DFT results

According to r²SCAN+rVV10, FeRh(110) on Al$_5$C$_3$N(0001) (remark: this method failed a lab check: work of separation) has a W$_{sep}$ of 1.82 J m⁻².
At the r²SCAN+rVV10 level, the Mo(110)/BeAl$_2$O$_4$(100) interface (remark: this method failed a lab check: a work of adhesion's change between two substrates) shows a W$_{sep}$ of 1.89 J m⁻², a work of adhesion (limited to the metal's work of cohesion) of 1.89 J m⁻² and a wetting angle θ of 116 °.
At the r²SCAN+rVV10 level, MnSe(100) on GeSe(001) shows a W$_{sep}$ of 0.43 J m⁻², a shortest film–substrate distance of 2.68 Å and an interface dipole (ID) of 0.21 eV.
According to r²SCAN+rVV10, Ni$_2$Ge(001) on polar orthorhombic ZrO$_2$(210) (remark: this method failed a lab check: work of separation) has a W$_{sep}$ of 1.58 J m⁻².
According to r²SCAN+rVV10, La$_2$SiO$_5$(100) on AlP(111)A has a W$_{sep}$ of 1.50 J m⁻², a shortest film–substrate distance of 1.82 Å and an interface dipole (ID) of -2.23 eV.
According to r²SCAN+rVV10, triclinic HfZrO$_4$(001) [baddeleyite (001)] on Ca$_2$ZnN$_2$(001) has a W$_{sep}$ of 1.73 J m⁻², a shortest film–substrate distance of 2.22 Å and an interface dipole (ID) of 3.05 eV.
At the r²SCAN+rVV10 level, Ga$_2$AsP(100) [zincblende (110)] on Zr$_3$GeO$_8$(101) shows a W$_{sep}$ of 1.05 J m⁻², a shortest film–substrate distance of 1.91 Å and an interface dipole (ID) of 0.81 eV.
At the r²SCAN+rVV10 level, WS$_2$(0001) on Ca$_3$GeO(011) shows a W$_{sep}$ of 0.70 J m⁻², a shortest film–substrate distance of 2.78 Å and an interface dipole (ID) of 1.19 eV.
At the r²SCAN+rVV10 level, YN(100) on AgAlTe$_2$(110) shows a W$_{sep}$ of 0.67 J m⁻², a shortest film–substrate distance of 1.85 Å and an interface dipole (ID) of -1.85 eV.
According to r²SCAN+rVV10, K$_2$S(111) on Ge$_2$As$_2$Te$_5$(0001) has a W$_{sep}$ of 0.23 J m⁻², a shortest film–substrate distance of 3.41 Å and an interface dipole (ID) of -1.02 eV.
At the r²SCAN+rVV10 level, the Au(111)/anatase-structured TiO$_2$(001) interface (remark: this method failed a lab check: a work of adhesion's change between two substrates) shows a W$_{sep}$ of 0.68 J m⁻², a work of adhesion (limited to the metal's work of cohesion) of 0.68 J m⁻² and a wetting angle θ of 116 °. In the lab, Au on TiO2 shows a work of adhesion of 0.54 J/m² ((110) face, solid metal particles, ultrahigh vacuum, GISAXS particle shape).
According to r²SCAN+rVV10, Fddd TiSi2(111) on P21/m HfS3(001) (remark: this method failed a lab check: work of separation) has a W$_{sep}$ of 0.33 J m⁻².
At the r²SCAN+rVV10 level, Ti$_3$AlN(110) on Nb$_2$Se$_3$(10$\bar{1}$) shows a W$_{sep}$ of 2.74 J m⁻², a shortest film–substrate distance of 2.51 Å and a work function difference (film minus the substrate) of -1.35 eV.
At the r²SCAN+rVV10 level, Nb$_3$B$_2$(100) on ZnTe(110) (remark: this method failed a lab check: work of separation) shows a W$_{sep}$ of 2.19 J m⁻².
At the r²SCAN+rVV10 level, CoGa$_3$(001) on AcOCl(001) (remark: this method failed a lab check: work of separation) shows a W$_{sep}$ of 0.64 J m⁻².
At the r²SCAN+rVV10 level, P213 CoSi(100) on I41md NbP(101) shows a W$_{sep}$ of 3.19 J m⁻², a shortest film–substrate distance of 2.09 Å and a work function difference (film minus the substrate) of 0.10 eV.